Relaxed structures from a DFT study of these cases:
- a regular Si-Si bond with added 2 H near the interface of SiO2 on Si0.75Ge0.25(001) strained to Si
- a regular Si-Si bond near the interface of SiO2 on Si0.75Ge0.25(001) strained to Si

They can include metastable forms and reference structures, such as a clean host or a free molecule. Learned potentials proposed many of the starting structures, and made any amorphous part.

A periodic cell (Ge20H8O69Si113, charge +1, net moment 1 μB), relaxed in r2SCAN:
210
Lattice="10.8886 0 0 0 10.8886 0 0.5327 0.1803 30.2467" pbc="T T T"
O 8.341 2.725 0.243
O 2.831 8.21 0.152
Si 4.417 4.133 0.637
Si 1.673 7.117 0.596
Si 3.951 9.332 0.628
Si 1.3 1.29 0.708
Si 9.157 9.119 0.747
Si 7.264 1.583 0.76
Si 9.46 3.792 0.83
Si 7.468 7.392 0.757
Si 2.827 5.431 1.848
Si 5.596 8.217 1.94
Si 2.845 0.053 1.969
Si 8.339 5.538 1.962
Si 0.111 8.22 1.966
Si 5.698 2.787 2.052
Si 8.305 10.866 2.093
Si 0.061 2.619 2.172
Si 4.23 1.418 3.322
Si 1.512 4.084 3.313
Si 4.218 6.791 3.258
Si 1.487 9.571 3.342
Si 7.016 4.168 3.395
Si 9.714 6.821 3.372
Si 6.865 9.566 3.404
Si 9.626 1.295 3.518
Si 2.885 2.772 4.703
Ge 5.548 5.463 4.741
Si 2.885 8.187 4.653
Si 8.311 8.203 4.703
Ge 5.521 0.035 4.785
Si 8.324 2.773 4.778
Ge 0.151 5.423 4.755
Ge 0.14 10.839 4.837
Si 4.198 4.091 6.144
Ge 1.546 6.846 6.124
Ge 6.959 6.859 6.144
Si 4.168 9.514 6.14
Ge 1.531 1.413 6.155
Ge 6.941 1.425 6.171
Si 9.672 4.077 6.179
Si 9.624 9.494 6.181
Si 5.549 2.77 7.538
Si 8.313 5.448 7.522
Si 2.878 5.454 7.531
Si 5.558 8.21 7.531
Si 11.012 8.168 7.522
Si 2.856 10.883 7.532
Si 8.306 10.899 7.536
Si 0.134 2.745 7.561
Si 4.196 1.391 8.87
Si 9.64 1.388 8.911
Si 1.52 4.091 8.899
Si 6.944 4.098 8.884
Si 4.213 6.833 8.897
Si 9.659 6.818 8.881
Si 1.489 9.518 8.882
Si 6.938 9.553 8.895
Si 8.309 8.182 10.227
Si 2.886 2.747 10.262
Si 8.28 2.759 10.271
Ge 5.576 5.449 10.287
Ge 11.012 5.437 10.273
Si 2.858 8.19 10.259
Ge 5.546 10.93 10.267
Ge 10.995 10.864 10.278
Si 4.187 9.553 11.641
Ge 1.534 1.374 11.66
Ge 6.891 1.445 11.724
Si 4.218 4.071 11.686
Si 9.621 4.096 11.659
Ge 1.526 6.814 11.7
Ge 6.978 6.848 11.696
Si 9.605 9.497 11.656
Si 10.98 2.731 12.961
Si 5.56 8.247 13.002
Si 10.952 8.156 13.029
Si 8.232 10.841 12.992
Si 2.911 5.411 13.066
Si 8.328 5.447 13.089
Si 2.883 10.87 13.067
Si 5.511 2.803 13.176
Si 9.604 1.33 14.239
Si 1.49 4.023 14.334
Si 1.454 9.48 14.339
Si 4.252 6.887 14.366
Si 6.899 9.543 14.434
Si 4.196 1.335 14.517
Si 6.98 4.145 14.515
Si 9.637 6.843 14.476
Si 10.969 10.879 15.542
Si 8.374 2.67 15.696
Si 2.854 8.19 15.694
Si 2.55 2.474 15.77
Ge 11.058 5.392 15.761
Ge 5.872 5.888 15.832
Si 8.355 8.311 15.803
Ge 5.602 10.919 15.931
H 3.854 3.693 16.044
O 1.151 1.224 16.178
Si 9.992 3.706 17.029
Si 1.716 6.647 17.017
Si 4.399 4.672 17.07
Si 3.965 9.634 17.124
Si 9.528 9.858 17.087
Si 7.333 1.182 17.165
O 2.28 2.788 17.436
Si 0.75 2.168 17.541
Ge 7.007 7.303 17.533
O 3.004 5.531 17.721
O 8.434 10.952 17.667
H 2.993 10.555 17.783
O 5 3.92 18.349
H 9.56 4.117 18.372
O 1.123 7.151 18.443
O 10.117 9.018 18.375
O 6.861 2.045 18.475
H 2.747 5.211 18.607
Si 5.356 8.613 18.641
O 0.356 1.187 18.75
Si 6.351 3.422 19.138
O 7.504 4.56 19.149
O 9.594 6.487 19.207
Si 10.665 7.712 19.172
Si 8.008 6.103 19.411
O 5.949 9.902 19.479
O 4.772 7.558 19.772
Si 10.956 1.257 20.359
O 5.856 3.145 20.625
O 11.107 8.183 20.648
O 9.371 1.216 20.723
O 0.718 2.654 20.817
O 4.664 0.822 21.042
O 7.772 6.371 21.002
Si 5.666 10.448 20.985
O 0.749 10.815 20.986
O 3.281 3.012 21.219
Si 4.587 7.7 21.391
Si 4.729 2.375 21.492
O 1.637 5.016 21.565
Si 10.974 9.472 21.625
O 7.072 10.942 21.578
O 3.056 7.307 21.724
Si 1.801 3.395 21.765
O 4.971 9.224 21.798
O 9.388 9.744 21.838
Si 8.63 0.288 21.853
O 5.531 6.68 22.197
Si 7.032 6.136 22.438
Si 2.343 6.107 22.548
O 7.012 4.571 22.87
O 5.213 2.567 23.018
O 0.811 9.188 23.023
O 8.778 0.992 23.285
O 1.494 2.879 23.254
O 3.473 5.267 23.341
O 1.322 6.704 23.632
O 7.696 6.999 23.627
Si 6.225 3.532 23.851
H 1.933 3.262 24.023
Si 0.667 8.075 24.191
O 10.015 7.776 24.468
Si 8.112 1.224 24.739
O 7.225 2.579 24.679
O 5.357 4.409 24.895
Si 3.923 5.145 24.887
Si 8.591 7.245 24.959
O 7.206 10.813 25.13
O 2.756 4.214 25.528
O 1.372 8.6 25.522
O 4.034 6.605 25.551
O 9.334 1.452 25.765
O 8.744 5.835 25.751
O 7.975 8.392 25.926
O 5.453 8.846 25.934
H 2.811 10.612 26.054
Si 6.893 9.58 26.153
O 0.765 2.715 26.378
Si 4.551 7.689 26.648
Si 2.147 9.454 26.662
Si 2.04 3.592 26.843
Si 10.169 2.26 26.884
O 9.367 3.633 27.22
Si 8.98 5.212 27.232
O 3.265 8.437 27.288
O 3.119 2.646 27.576
O 5.288 4.182 27.649
O 6.93 10.22 27.643
O 5.41 6.858 27.75
O 1.634 4.822 27.797
O 1.09 9.979 27.769
O 10.188 6.059 27.931
O 5.374 1.476 27.969
O 10.37 1.221 28.115
O 7.606 5.383 28.056
Si 4.571 2.848 28.254
Si 6.024 5.471 28.329
Si 6.159 0.265 28.721
Si 0.591 5.561 28.785
Si 11.035 10.79 28.804
O 9.923 9.774 29.414
O 1.394 6.763 29.507
O 5.113 10.22 29.533
H 7.717 7.343 29.568
O 7.23 0.966 29.699
O 4.426 3.145 29.841
O 10.935 4.477 29.843
O 5.768 5.394 29.934
H 2.353 2.422 29.971
O 0.987 0.351 30.104

A periodic cell (Ge20H8O69Si113, charge +2), relaxed in r2SCAN:
210
Lattice="10.8886 0 0 0 10.8886 0 0.5327 0.1803 30.2467" pbc="T T T"
O 2.815 8.198 0.149
O 8.329 2.715 0.247
Si 4.399 4.118 0.64
Si 1.654 7.104 0.586
Si 3.936 9.32 0.625
Si 1.283 1.281 0.704
Si 9.139 9.107 0.747
Si 7.25 1.572 0.759
Si 9.447 3.784 0.825
Si 7.453 7.38 0.758
Si 2.811 5.422 1.845
Si 5.582 8.206 1.94
Si 2.83 0.044 1.965
Si 8.327 5.529 1.963
Si 0.097 8.208 1.96
Si 5.685 2.774 2.052
Si 8.292 10.856 2.093
Si 0.052 2.615 2.171
Si 4.218 1.408 3.321
Si 1.504 4.076 3.316
Si 4.206 6.779 3.256
Si 1.474 9.558 3.337
Si 7.005 4.156 3.392
Si 9.705 6.811 3.371
Si 6.854 9.555 3.404
Si 9.618 1.284 3.512
Si 2.876 8.179 4.648
Si 2.881 2.767 4.707
Ge 5.539 5.451 4.74
Si 8.303 8.194 4.705
Ge 5.512 0.028 4.784
Si 8.318 2.763 4.774
Ge 0.144 5.417 4.755
Ge 0.129 10.827 4.835
Ge 1.526 1.401 6.146
Ge 1.543 6.84 6.123
Ge 6.951 6.846 6.14
Si 4.16 9.506 6.135
Ge 6.938 1.415 6.167
Si 4.198 4.082 6.156
Si 9.669 4.066 6.174
Si 9.617 9.483 6.187
Si 5.557 2.757 7.547
Si 8.311 5.437 7.516
Si 2.877 5.457 7.536
Si 5.551 8.202 7.522
Si 11.014 8.159 7.527
Si 2.852 10.879 7.527
Si 8.3 10.895 7.54
Si 0.134 2.733 7.552
Si 4.197 1.377 8.872
Si 9.645 1.379 8.912
Si 1.524 4.078 8.888
Si 6.957 4.089 8.893
Si 4.213 6.843 8.908
Si 9.662 6.797 8.878
Si 1.488 9.52 8.885
Si 6.926 9.541 8.89
Si 8.307 8.171 10.213
Si 2.896 2.747 10.258
Si 8.308 2.758 10.289
Ge 5.582 5.447 10.282
Ge 11.017 5.411 10.271
Si 2.862 8.213 10.28
Ge 5.534 10.904 10.28
Ge 11.003 10.866 10.287
Si 9.605 9.482 11.638
Ge 1.548 1.38 11.662
Ge 6.903 1.423 11.7
Si 4.229 4.078 11.683
Si 9.667 4.073 11.704
Ge 1.524 6.805 11.677
Ge 6.989 6.836 11.688
Si 4.178 9.564 11.708
Si 11.047 2.712 13.035
Si 10.949 8.123 13.009
Si 5.573 8.214 13.02
Si 8.238 10.832 12.981
Si 2.921 5.431 13.068
Si 8.355 5.454 13.095
Si 2.869 10.933 13.136
Si 5.546 2.803 13.154
Si 9.64 1.278 14.246
Si 1.427 9.463 14.31
Si 1.545 4.069 14.399
Si 4.285 6.841 14.409
Si 6.895 9.533 14.418
Si 7.017 4.123 14.49
Si 9.655 6.832 14.508
Si 4.199 1.455 14.564
Si 10.941 10.789 15.616
Si 8.417 2.653 15.682
Si 2.837 8.195 15.672
Ge 11.066 5.387 15.825
Si 8.306 8.273 15.819
Ge 5.884 5.745 15.905
Ge 5.589 10.928 15.874
Si 2.967 2.977 15.961
O 1.113 0.966 16.303
Si 10.066 3.616 17.037
Si 4.236 4.607 17.005
Si 7.312 1.165 17.087
Si 1.709 6.699 17.056
Si 3.956 9.66 17.077
Si 9.448 9.809 17.132
Si 0.813 2.022 17.499
O 2.317 2.694 17.517
Ge 6.973 7.26 17.54
O 8.373 10.947 17.677
O 3.099 5.736 17.802
H 3.015 10.569 17.789
O 6.731 2.075 18.339
H 9.613 3.995 18.387
O 1.112 7.278 18.445
H 3.5 6.265 18.538
O 9.989 9.009 18.464
O 4.828 3.96 18.569
Si 5.308 8.601 18.591
O 0.334 1.162 18.779
O 7.47 4.555 19.091
Si 6.4 3.379 19.175
H 4.11 3.649 19.178
O 9.612 6.439 19.18
Si 10.63 7.717 19.207
Si 8.028 6.093 19.406
O 5.916 9.847 19.473
O 4.608 7.53 19.673
Si 10.961 1.21 20.378
O 5.947 3.021 20.644
O 9.372 1.191 20.748
O 11.055 8.135 20.698
O 0.772 2.578 20.855
O 3.38 3.05 21.006
O 7.811 6.301 21.002
Si 5.654 10.383 20.988
O 0.736 10.758 21.005
O 4.648 0.762 21.074
Si 4.522 7.638 21.328
Si 4.75 2.316 21.499
O 1.643 4.936 21.616
O 7.061 10.89 21.556
Si 1.903 3.33 21.718
O 3.006 7.251 21.702
Si 10.955 9.434 21.67
O 4.949 9.142 21.76
Si 8.616 0.263 21.869
O 9.372 9.722 21.887
O 5.508 6.59 22.033
Si 7 6.091 22.411
Si 2.324 6.062 22.575
O 6.971 4.53 22.854
O 5.15 2.571 23.026
O 0.802 9.145 23.062
O 1.854 2.691 23.186
O 8.729 0.991 23.288
O 3.494 5.274 23.356
O 1.297 6.656 23.649
O 7.587 6.973 23.623
Si 6.19 3.517 23.868
H 2.17 3.15 23.976
Si 0.612 8.014 24.21
O 9.944 7.709 24.386
O 7.179 2.554 24.684
Si 8.076 1.205 24.752
O 5.344 4.403 24.914
Si 3.908 5.136 24.913
Si 8.526 7.215 24.936
O 7.17 10.794 25.127
O 2.737 4.187 25.515
O 4.006 6.592 25.577
O 1.256 8.504 25.583
O 8.691 5.812 25.737
O 9.302 1.437 25.768
O 7.946 8.377 25.904
O 5.422 8.833 25.949
H 2.715 10.538 25.96
Si 6.864 9.564 26.157
O 0.735 2.699 26.372
Si 4.518 7.683 26.671
Si 2.079 9.412 26.653
Si 2.012 3.574 26.837
Si 10.14 2.249 26.886
O 9.334 3.623 27.211
Si 8.947 5.201 27.224
O 3.222 8.431 27.289
O 3.095 2.635 27.574
O 6.915 10.211 27.642
O 5.256 4.178 27.654
O 1.608 4.813 27.779
O 5.377 6.856 27.773
O 1.064 9.985 27.772
O 10.162 6.048 27.911
O 5.355 1.468 27.97
O 10.339 1.217 28.122
O 7.578 5.38 28.054
Si 4.547 2.839 28.256
Si 5.998 5.464 28.338
Si 6.143 0.257 28.72
Si 0.566 5.554 28.769
Si 11.006 10.786 28.809
O 9.898 9.764 29.415
O 1.374 6.751 29.497
O 5.099 10.208 29.532
H 7.703 7.327 29.57
O 7.214 0.957 29.698
O 4.404 3.132 29.844
O 10.91 4.471 29.831
O 5.754 5.38 29.943
H 2.333 2.407 29.96
O 0.954 0.344 30.113

A periodic cell (Ge20H8O69Si113, charge +2), relaxed in r2SCAN:
210
Lattice="10.8886 0 0 0 10.8886 0 0.5327 0.1803 30.2467" pbc="T T T"
O 8.332 2.714 0.247
O 2.817 8.198 0.152
Si 4.4 4.115 0.635
Si 1.657 7.105 0.586
Si 3.937 9.321 0.626
Si 1.284 1.282 0.704
Si 9.143 9.105 0.747
Si 7.253 1.57 0.754
Si 9.448 3.785 0.827
Si 7.455 7.38 0.758
Si 2.814 5.421 1.843
Si 5.586 8.209 1.938
Si 2.832 0.046 1.965
Si 5.689 2.775 2.048
Si 8.33 5.53 1.963
Si 0.101 8.209 1.961
Si 8.297 10.857 2.09
Si 0.057 2.618 2.171
Si 4.223 1.41 3.318
Si 1.509 4.079 3.315
Si 4.21 6.781 3.252
Si 1.478 9.56 3.336
Si 7.009 4.157 3.39
Si 9.709 6.812 3.37
Si 6.859 9.558 3.402
Si 9.622 1.286 3.51
Si 2.883 8.182 4.645
Si 2.889 2.771 4.704
Ge 5.545 5.455 4.734
Si 8.309 8.198 4.702
Ge 5.519 0.032 4.782
Si 8.325 2.766 4.771
Ge 0.151 5.42 4.755
Ge 0.135 10.831 4.832
Ge 1.533 1.404 6.143
Si 4.206 4.089 6.15
Ge 1.55 6.845 6.121
Ge 6.958 6.849 6.136
Si 4.168 9.51 6.132
Ge 6.945 1.419 6.165
Si 9.675 4.07 6.173
Si 9.624 9.488 6.183
Si 0.145 2.739 7.55
Si 5.567 2.768 7.54
Si 8.319 5.443 7.513
Si 2.888 5.462 7.532
Si 0.133 8.166 7.522
Si 5.562 8.207 7.519
Si 2.861 10.884 7.524
Si 8.31 10.9 7.536
Si 4.205 1.391 8.861
Si 9.657 1.383 8.908
Si 1.535 4.085 8.884
Si 6.968 4.096 8.891
Si 4.224 6.847 8.903
Si 9.669 6.806 8.874
Si 1.497 9.523 8.882
Si 6.938 9.547 8.885
Si 8.319 8.18 10.214
Si 2.906 2.755 10.257
Si 8.324 2.764 10.284
Ge 11.027 5.422 10.263
Ge 5.596 5.456 10.281
Si 2.874 8.217 10.274
Ge 5.547 10.922 10.259
Ge 11.014 10.871 10.286
Si 9.617 9.491 11.644
Ge 1.558 1.386 11.662
Ge 6.92 1.426 11.69
Si 4.241 4.084 11.68
Si 9.684 4.083 11.695
Ge 1.529 6.813 11.675
Ge 7.002 6.846 11.69
Si 4.195 9.583 11.68
Si 11.052 2.715 13.032
Si 10.965 8.137 13.016
Si 5.586 8.251 12.997
Si 8.247 10.84 12.987
Si 5.576 2.816 13.142
Si 2.938 5.445 13.063
Si 8.374 5.456 13.089
Si 2.886 10.931 13.122
Si 9.634 1.299 14.257
Si 1.449 9.475 14.319
Si 1.545 4.076 14.393
Si 4.29 6.893 14.367
Si 6.91 9.54 14.427
Si 4.251 1.425 14.538
Si 7.029 4.143 14.488
Si 9.669 6.836 14.504
Si 10.952 10.806 15.604
Si 8.403 2.66 15.713
Si 2.854 8.206 15.686
Ge 11.099 5.408 15.827
Ge 5.864 5.797 15.817
Si 8.31 8.259 15.824
Si 3.067 3.011 15.863
Ge 5.625 10.934 15.908
O 1.096 1.024 16.31
Si 10.049 3.672 17.044
Si 4.343 4.59 17.011
Si 1.758 6.684 17.077
Si 3.983 9.66 17.092
Si 9.473 9.791 17.121
Si 7.335 1.171 17.165
Si 0.695 2.006 17.523
Ge 6.974 7.223 17.534
O 2.32 2.602 17.589
O 8.413 10.931 17.676
O 3.117 5.689 17.782
H 3.032 10.572 17.79
H 2.8 2.832 18.403
O 4.969 3.925 18.358
H 9.633 4.033 18.408
O 10.039 8.984 18.434
O 6.813 2.023 18.455
O 1.131 7.226 18.467
H 3.48 6.14 18.584
Si 5.326 8.576 18.605
O 11.167 1.148 18.805
Si 6.327 3.403 19.13
O 7.507 4.514 19.128
O 9.604 6.43 19.186
Si 10.641 7.689 19.208
Si 8.021 6.05 19.415
O 5.951 9.812 19.487
O 4.613 7.511 19.676
Si 10.884 1.2 20.414
O 5.832 3.11 20.612
O 11.056 8.128 20.696
O 9.297 1.145 20.75
O 0.662 2.586 20.873
O 4.649 0.779 20.995
O 7.783 6.319 20.999
Si 5.623 10.38 20.982
O 0.691 10.76 21.023
O 3.239 2.951 21.108
Si 4.493 7.635 21.326
Si 4.693 2.334 21.46
O 1.576 4.926 21.634
O 7.013 10.842 21.626
O 2.979 7.218 21.678
O 4.863 9.159 21.737
Si 10.928 9.417 21.677
Si 1.789 3.312 21.78
Si 8.572 0.215 21.892
O 9.341 9.679 21.885
O 5.49 6.623 22.065
Si 6.979 6.092 22.41
Si 2.297 6.043 22.57
O 6.945 4.529 22.841
O 5.137 2.543 22.992
O 0.785 9.139 23.065
O 8.741 0.944 23.304
O 1.618 2.729 23.262
O 3.468 5.244 23.34
O 7.582 6.958 23.628
O 1.304 6.658 23.666
Si 6.167 3.493 23.834
H 2.002 3.161 24.037
Si 0.603 8.01 24.216
O 9.938 7.695 24.389
O 7.171 2.539 24.65
Si 8.068 1.195 24.753
O 5.321 4.364 24.896
Si 3.895 5.114 24.895
Si 8.52 7.202 24.938
O 7.16 10.789 25.14
O 2.719 4.186 25.519
O 4.013 6.573 25.556
O 1.237 8.513 25.59
O 8.689 5.802 25.743
O 9.285 1.443 25.777
O 7.941 8.366 25.907
O 5.417 8.823 25.944
H 2.725 10.528 25.965
Si 6.858 9.551 26.159
O 0.73 2.696 26.386
Si 4.513 7.665 26.654
Si 2.08 9.406 26.655
Si 2.009 3.571 26.844
Si 10.132 2.246 26.893
O 9.332 3.62 27.228
Si 8.947 5.198 27.23
O 3.216 8.407 27.277
O 3.097 2.632 27.575
O 6.91 10.193 27.649
O 5.265 4.169 27.651
O 1.613 4.809 27.791
O 5.372 6.844 27.762
O 1.081 9.985 27.784
O 10.164 6.046 27.914
O 5.358 1.462 27.967
O 10.334 1.208 28.124
O 7.581 5.382 28.064
Si 4.551 2.832 28.252
Si 5.998 5.46 28.333
Si 6.144 0.251 28.718
Si 0.568 5.554 28.772
Si 11.009 10.783 28.812
O 9.903 9.755 29.415
O 1.373 6.754 29.499
O 5.097 10.212 29.537
H 7.705 7.327 29.57
O 7.217 0.953 29.695
O 4.408 3.126 29.842
O 10.914 4.474 29.838
O 5.748 5.38 29.94
H 2.335 2.402 29.955
O 0.946 0.346 30.123

A periodic cell (Ge20H8O69Si113, charge +2), relaxed in r2SCAN:
210
Lattice="10.8886 0 0 0 10.8886 0 0.5327 0.1803 30.2467" pbc="T T T"
O 2.829 8.207 0.145
O 8.345 2.723 0.233
Si 4.41 4.113 0.618
Si 1.67 7.112 0.569
Si 3.943 9.331 0.621
Si 1.295 1.28 0.68
Si 7.268 1.577 0.733
Si 7.466 7.386 0.738
Si 9.155 9.108 0.729
Si 9.463 3.793 0.808
Si 2.833 5.43 1.827
Si 8.344 5.539 1.945
Si 0.117 8.219 1.948
Si 5.602 8.218 1.923
Si 2.843 0.057 1.957
Si 5.705 2.78 2.034
Si 0.078 2.627 2.148
Si 8.319 10.866 2.073
Si 4.229 6.79 3.232
Si 4.242 1.417 3.299
Si 1.528 4.089 3.29
Si 9.726 6.82 3.349
Si 1.495 9.571 3.321
Si 7.027 4.165 3.369
Si 6.88 9.568 3.379
Si 9.646 1.298 3.488
Si 2.907 8.195 4.63
Si 2.912 2.787 4.679
Ge 0.175 5.434 4.731
Ge 5.57 5.471 4.717
Si 8.332 8.211 4.68
Ge 5.544 0.045 4.76
Si 8.351 2.781 4.755
Ge 0.161 10.848 4.821
Ge 1.568 1.425 6.122
Ge 6.971 1.43 6.141
Si 4.229 4.1 6.122
Si 9.705 4.088 6.15
Ge 1.572 6.856 6.096
Ge 6.986 6.865 6.114
Si 4.199 9.525 6.11
Si 9.649 9.499 6.158
Si 0.18 2.765 7.531
Si 5.597 2.785 7.514
Si 2.914 5.474 7.503
Si 8.355 5.469 7.49
Si 0.161 8.181 7.499
Si 5.595 8.228 7.498
Si 2.904 10.912 7.499
Si 8.338 10.913 7.51
Si 4.257 1.405 8.849
Si 1.536 9.548 8.836
Si 9.697 1.394 8.866
Si 1.568 4.11 8.873
Si 7.004 4.112 8.851
Si 9.703 6.827 8.859
Si 4.256 6.854 8.861
Si 6.981 9.558 8.869
Si 2.951 2.773 10.232
Si 8.37 2.784 10.231
Ge 5.641 5.481 10.237
Si 2.916 8.242 10.21
Si 8.36 8.2 10.213
Ge 11.05 10.884 10.245
Ge 11.063 5.458 10.254
Ge 5.613 10.943 10.256
Ge 1.592 1.394 11.616
Si 4.294 4.112 11.636
Ge 1.564 6.888 11.639
Si 9.67 9.523 11.633
Si 4.241 9.572 11.631
Ge 7.024 1.439 11.671
Si 9.695 4.106 11.654
Ge 7.029 6.859 11.671
Si 11.089 2.749 12.959
Si 3.002 5.527 12.971
Si 11.005 8.191 13.028
Si 5.625 8.268 12.983
Si 2.92 10.911 13.046
Si 8.353 10.876 13.021
Si 5.667 2.851 13.078
Si 8.388 5.464 13.07
Si 1.578 4.149 14.24
Si 9.746 1.373 14.305
Si 4.344 1.385 14.374
Si 4.327 6.915 14.355
Si 1.522 9.507 14.361
Si 6.969 9.555 14.407
Si 7.054 4.161 14.503
Si 9.699 6.837 14.464
Si 3.205 3.062 15.453
Si 8.449 2.687 15.738
Ge 0.283 5.454 15.744
Si 2.875 8.164 15.725
Si 11.002 10.824 15.67
Ge 5.76 5.705 15.839
Si 8.316 8.217 15.801
Ge 5.67 10.964 15.862
O 1.266 0.99 16.608
H 2.065 0.491 16.932
Si 10.141 3.728 16.973
Si 4.15 4.491 17.045
Si 1.844 6.566 17.125
Si 4.073 9.643 17.051
Si 9.466 9.755 17.12
Si 7.362 1.176 17.167
Ge 6.932 7.183 17.502
O 2.994 5.5 17.621
O 8.388 10.877 17.644
H 3.111 10.604 17.718
Si 0.755 2.166 17.808
O 2.222 2.596 18.336
O 4.984 3.818 18.252
H 9.71 4.153 18.318
O 1.104 7.15 18.447
O 10.058 8.956 18.412
O 6.857 1.979 18.487
Si 5.368 8.595 18.65
O 10.821 1.227 18.824
Si 6.299 3.372 19.093
O 7.489 4.48 19.108
O 9.557 6.414 19.171
Si 10.635 7.636 19.18
H 2.48 2.721 19.267
Si 7.977 6.023 19.388
O 5.978 9.841 19.536
O 4.689 7.548 19.713
Si 10.708 1.211 20.452
O 5.753 3.129 20.572
O 11.02 8.096 20.673
O 9.145 1.157 20.859
O 0.556 2.563 20.925
O 4.598 0.791 20.972
O 7.713 6.313 20.965
Si 5.564 10.387 21.022
O 0.558 10.753 20.964
O 3.136 2.922 21.085
Si 4.465 7.645 21.333
Si 4.624 2.348 21.422
O 2.951 7.189 21.644
Si 10.845 9.393 21.629
O 1.496 4.905 21.678
Si 1.703 3.294 21.811
O 4.764 9.185 21.758
O 9.25 9.62 21.845
O 6.911 10.831 21.773
Si 8.486 0.155 21.969
O 5.464 6.674 22.133
Si 6.949 6.1 22.396
Si 2.263 6.04 22.555
O 6.903 4.533 22.815
O 5.062 2.571 22.955
O 0.724 9.158 23.015
O 1.586 2.698 23.291
O 3.435 5.237 23.327
O 8.763 0.813 23.4
O 7.614 6.941 23.604
O 1.296 6.691 23.658
Si 6.124 3.488 23.792
H 1.98 3.146 24.052
Si 0.596 8.049 24.189
O 9.941 7.729 24.424
O 7.137 2.515 24.576
Si 8.026 1.179 24.786
O 5.296 4.35 24.881
Si 3.872 5.103 24.875
Si 8.519 7.206 24.926
O 7.089 10.803 25.194
O 2.697 4.169 25.502
O 1.262 8.592 25.532
O 3.987 6.553 25.559
O 8.699 5.808 25.738
O 9.213 1.47 25.836
O 7.904 8.356 25.892
O 5.38 8.813 25.956
H 2.785 10.56 26.009
Si 6.823 9.534 26.173
O 0.712 2.689 26.396
Si 2.092 9.433 26.641
Si 4.479 7.649 26.653
Si 1.998 3.566 26.834
Si 10.111 2.261 26.916
Si 8.95 5.224 27.229
O 9.338 3.647 27.26
O 3.181 8.39 27.276
O 3.096 2.638 27.568
O 5.279 4.165 27.642
O 6.897 10.153 27.674
O 1.61 4.816 27.772
O 5.341 6.839 27.768
O 1.074 10.009 27.761
O 10.166 6.074 27.917
O 5.365 1.462 27.95
O 10.328 1.227 28.15
O 7.579 5.415 28.054
Si 4.555 2.832 28.235
Si 5.996 5.464 28.321
Si 6.144 0.253 28.711
Si 0.575 5.568 28.755
Si 11.011 10.79 28.803
O 9.909 9.753 29.399
O 1.387 6.762 29.486
O 5.084 10.241 29.54
H 7.715 7.335 29.551
O 7.224 0.959 29.681
O 4.415 3.124 29.829
O 10.929 4.486 29.825
H 2.34 2.386 29.916
O 5.76 5.378 29.931
O 0.951 0.332 30.123
